Simulation summary

orthorhombic PbBi4Ta2O11Te (space group Pmc21, no. 26) by r2SCAN -> compression modulus 67 GPa